Calculated properties

- KLaO2 in R-3m: PBE0 theoretical lowest direct bandgap 5.954 eV